* LaPtGe (P-6m2): DFT-r2SCAN Ge 4s electron count per atom (filled states) 1.4, occupied Ge 4s band center relative to the Fermi level -8.67 eV, Ge 4p electron count per atom (filled states) 3.0, occupied Ge 4p band center relative to the Fermi level -2.65 eV
* Na₃Ca₂NbO₆ (Fddd): DFT-r2SCAN Nb 4d electron count per atom (filled states) 2.6, occupied Nb 4d band center relative to the valence band maximum -2.87 eV, O 2p electron count per atom (filled states) 5.2, occupied O 2p band center relative to the valence band maximum -1.33 eV
* Ba₂Au₇Bi (P-4m2): DFT-r2SCAN Bi 6p electron count per atom (filled states) 3.7, occupied Bi 6p band center relative to the Fermi level -3.06 eV
* ScAsTe (Pnma): DFT-r2SCAN Te 5s electron count per atom (filled states) 1.8, occupied Te 5s band center relative to the valence band maximum -11.58 eV, Te 5p electron count per atom (filled states) 4.5, occupied Te 5p band center relative to the valence band maximum -3.15 eV
* HfTi4Ir5 (P4/mmm): DFT-r2SCAN Hf 5d electron count per atom (filled states) 3.1, occupied Hf 5d band center relative to the Fermi level -3.04 eV, Ti 3d electron count per atom (filled states) 2.8, occupied Ti 3d band center relative to the Fermi level -3.02 eV, Ir 5d electron count per atom (filled states) 8.0, occupied Ir 5d band center relative to the Fermi level -3.68 eV
* CaP₃ (C2/m): DFT-r2SCAN P 3p electron count per atom (filled states) 3.7, occupied P 3p band center relative to the valence band maximum -3.97 eV
* Ag4SbSe4 (C2/m): r2SCAN+rVV10 Ag 4d electron count per atom (filled states) 9.8, occupied Ag 4d band center relative to the Fermi level -4.02 eV, Sb 5s electron count per atom (filled states) 1.8, occupied Sb 5s band center relative to the Fermi level -8.87 eV, Sb 5p electron count per atom (filled states) 2.5, Se 4p electron count per atom (filled states) 4.7
* ErU₂O₂S₃ (I4/mmm): DFT-r2SCAN O 2p electron count per atom (filled states) 4.6, occupied O 2p band center relative to the Fermi level -5.52 eV, S 3p electron count per atom (filled states) 4.7, occupied S 3p band center relative to the Fermi level -3.68 eV
* SrRhF₆ (Fm-3m): DFT-r2SCAN Rh 4d electron count per atom (filled states) 6.6, occupied Rh 4d band center relative to the valence band maximum -3.32 eV, F 2p electron count per atom (filled states) 5.6, occupied F 2p band center relative to the valence band maximum -3.61 eV
* C₁₆H₂₀NiO₁₀ (P-1): r2SCAN+rVV10 O 2p electron count per atom (filled states) 4.8, occupied O 2p band center relative to the valence band maximum -5.00 eV
* Mg₃Ni₂Si₄ (C2/m): DFT-r2SCAN Ni 3d electron count per atom (filled states) 9.0, occupied Ni 3d band center relative to the Fermi level -2.71 eV, Si 3p electron count per atom (filled states) 3.4, occupied Si 3p band center relative to the Fermi level -3.93 eV
* Sc₂RhPdGa₄ (Amm2): DFT-r2SCAN Sc 3d electron count per atom (filled states) 1.8, occupied Sc 3d band center relative to the Fermi level -1.97 eV, Rh 4d electron count per atom (filled states) 8.4, occupied Rh 4d band center relative to the Fermi level -2.60 eV, Pd 4d electron count per atom (filled states) 9.2, occupied Pd 4d band center relative to the Fermi level -3.82 eV
* NbVAs (Pnma): DFT-r2SCAN Nb 4d electron count per atom (filled states) 4.5, occupied Nb 4d band center relative to the Fermi level -2.98 eV, V 3d electron count per atom (filled states) 4.1, occupied V 3d band center relative to the Fermi level -2.16 eV, As 4s electron count per atom (filled states) 1.4, occupied As 4s band center relative to the Fermi level -12.94 eV
* B3 AlP: DFT-r2SCAN Al 3p electron count per atom (filled states) 1.7, P 3p electron count per atom (filled states) 4.0, occupied P 3p band center relative to the valence band maximum -2.43 eV
* Ti6N (P-31m): DFT-r2SCAN Ti 3d electron count per atom (filled states) 2.8, occupied Ti 3d band center relative to the Fermi level -1.30 eV, N 2p electron count per atom (filled states) 4.2, occupied N 2p band center relative to the Fermi level -5.23 eV
* NbCo₃B₂ (P6/mmm): DFT-r2SCAN Nb 4d electron count per atom (filled states) 4.1, occupied Nb 4d band center relative to the Fermi level -2.99 eV, Co 3d electron count per atom (filled states) 7.8, occupied Co 3d band center relative to the Fermi level -2.57 eV, B 2p electron count per atom (filled states) 2.6, occupied B 2p band center relative to the Fermi level -4.74 eV